## unsupported 12-cation-layer (001) slab cleaved from ferroelectric o-ZrO2 (Pca21), polar axis: c, supercell: 1×2, negative-to-positive face transfer: 1 O²⁻ per 53 Å²
LDA on r2SCAN+rVV10 geometries results
remark: not checked against measurements
vacuum level difference between the polar faces (positive minus negative): -0.22 eV